DFT results

With r2SCAN+rVV10, we obtain for an Au monomer on Ta(110) a distance to the closest Ta atom at the energetically most favorable site of 2.67 Å, an adatom height at the lowest-energy site, relative to the outermost atom of the clean surface of 2.01 Å, a Bader charge at the most stable site of -0.74 e and a magnitude of the adatom's Hirshfeld magnetic moment (spin only) at the lowest-energy site of 0.00 μB.